DFT results

crystal; case; theory; remark; ground-state q_Bader(Mo) [e]; Bader charge of Mo with the core hole (hole charge included) [e]
clean Mo(110); "surface Mo atom (bonded to 10 Mo, and to N and Mo of the adsorbate; 0.1 Å above the adsorbate-free surface's top heavy atom; one of 2 alike) beside intact adsorbed Mo(NtBu)2(NMe2)2, coverage 0.65 per nm²"; r²SCAN on r²SCAN+rVV10 geometries; at best metastable, as a reacted form is lower; 0.26; -0.21